{"compound": "WBr5(a) + BH2(a) → WBr4(a) + BH2Br(a) on a W(110) surface", "method": "RPBE//rev-vdW-DF2", "remark": "this method puts whole depositions too far uphill", "reaction energy for separately adsorbed reactants and products [eV]": -0.14}
{"compound": "baddeleyite (zirconium dioxide)", "system": "Ti substituting for Zr, most favourable atomic arrangement for each defect charge", "method": "HSE06", "remark": "not checked against measurements", "algebraically smallest eigenvalue of Pij, the elastic dipole tensor, in the 0 charge state (positive if the crystal expands) [eV]": -10.1, "second-largest principal component of the elastic dipole tensor for charge state 0 (positive if the defect expands the lattice) [eV]": -6.9, "highest principal component of the elastic dipole tensor, P_max (charge state 0, positive for expansion of the host) [eV]": -5.3}
{"compound": "the aqueous cleavage of the Si-C bond of Si(OH)3-CH2SiH3 (a cluster model of SiC or SiCO) by HF", "system": "2 further explicit waters, etchant at 1 mol/L, dissociative path", "method": "LC-ωPBE-D3(BJ)/SMD//B3LYP-D4", "remark": "this method missed its lab check; the change with temperature is unreliable", "log10 of the pseudo-first-order Eyring rate constant per bond in s⁻¹ at 80 °C and 1 mol/L etchant": -12.3}
{"compound": "gas-phase reaction LaI3 + NH3 → LaI2(NH2) + HI", "method": "ωB97M(2)//PBE0-D3(BJ)", "remark": "not checked against measurements", "ΔH_298K for the reaction [kJ mol⁻¹]": 110.9}
{"compound": "the gas-phase silylation NbI5 + Si2H6 → Nb(SiH3)I4 + SiH3I", "method": "ωB97M-V on a saddle from the learned potential OrbMol-v2", "remark": "not checked against measurements; DFT didn't confirm this saddle", "Eel(TS) − ΣE_el(isolated reactants) for the singlet path [kJ mol⁻¹]": 110.2}
{"compound": "Cl-passivated Si(001)-(2×1) with rebonded SB step edges", "system": "reaction GeH2(g) + Cl* → GeH2Cl* (insertion in a surface bond) at a surface Si atom that is rebonded to a step, lateral cell area of 4.73 nm²", "method": "r2SCAN+rVV10", "transition-state interatomic distance of the Ge–Si bond made in the reaction [Å]": 2.89, "transition-state interatomic distance of the Ge–Cl bond made in the reaction [Å]": 2.21, "d(Si–Cl) at the TS (bond cleaved) [Å]": 3.21, "lower-bound estimate of the transition structure's imaginary frequency [cm⁻¹]": 208}
{"compound": "monoclinic (P21/c) HfO2", "system": "clamped to the polar phase's (001) plane at -3% biaxial strain, in its own lowest orientation", "method": "r2SCAN+rVV10", "effective coordination number of Hf": 6.6, "average bond distance of Hf to its bonded neighbors [Å]": 2.099, "effective coordination number of O": 3.4, "average bond distance of O to its bonded neighbors [Å]": 2.098}
{"compound": "the gas-phase protolysis MoOF4 + HCl → MoOClF3 + HF", "method": "ωB97M-V//ωB97X-D3(BJ)", "Eckart-barrier tunneling enhancement factor at the highest saddle point at 100 °C": 1.1, "Eckart-barrier tunneling enhancement factor at the highest saddle point at 200 °C": 1.1, "Eckart-barrier tunneling enhancement factor at the highest saddle point at 300 °C": 1.1, "Eckart-barrier tunneling enhancement factor at the highest saddle point at 400 °C": 1}
{"compound": "OH-terminated α-cristobalite SiO2(101), 4.9 single SiOH/nm²", "system": "reaction O-SiMe3* + SiCl4 → O-SiCl3* + SiMe3Cl (inhibitor's displacement; following O-H* + SiMe3(NMe2) → O-SiMe3* + HNMe2; the grafted Si is bonded to one O of the surface), lateral cell area of 1.63 nm²", "method": "ωB97M-V//r2SCAN+rVV10 with a CCSD(T) cluster correction", "remark": "not checked against measurements", "activation barrier relative to the adsorbed state [eV]": 2.96, "ΔETS with reactants at infinite separation as reference [eV]": 2.47, "reverse activation barrier measured from the adsorbed final state [eV]": 3.12, "overall energy barrier including desorption (largest rise from any state to a later one) [eV]": 2.96}
{"compound": "amorphous InGaZnO4 (cooled at 3 K/ps)", "system": "O atom (bonded to 1 In and 2 Ga at 1.87 to 2.15 Å), defect-free, quenched sample 3", "method": "HSE06 on r2SCAN geometries", "remark": "such values missed their lab check; a learned potential made the glass", "electric quadrupole coupling constant C_Q of the O-17 nucleus [MHz]": 5.29}
{"compound": "a-InZnO (In:Zn = 2:1)", "system": "O atom (bonded to 3 In; 3.59 Å from the defect) at interstitial H (charge +1; as a hydroxyl; nearest metals In at 2.6 Å, Zn at 2.6 Å, In at 2.7 Å, In at 3.1 Å and In at 3.2 Å)", "method": "r2SCAN", "remark": "such values missed their lab check; a learned potential made the glass; includes a lasting rearrangement of the glass", "electric quadrupole coupling constant C_Q of the O-17 nucleus [MHz]": 4.05, "quadrupolar asymmetry": 0.08}
{"compound": "gas-phase reaction Mo(CO)5 + Si(NH2)4 → MoH(NHSi(NH2)3)(CO)5", "system": "second reactant: a molecular model of an amino group; surface modeled: silicon nitride", "method": "ωB97M-V//ωB97X-D3(BJ)", "remark": "not checked against measurements; the pair has a much lower bound form, so the molecule may stay on the site instead; the product's new H bridges the metal and a ligand's carbon", "298 K reaction enthalpy [kJ mol⁻¹]": 54.7, "ΔGr at 1 bar and 100 °C [kJ mol⁻¹]": 116.4, "ΔGr at 1 bar and 200 °C [kJ mol⁻¹]": 133.8, "ΔGr at 1 bar and 300 °C [kJ mol⁻¹]": 151.1, "ΔGr at 1 bar and 400 °C [kJ mol⁻¹]": 168.3}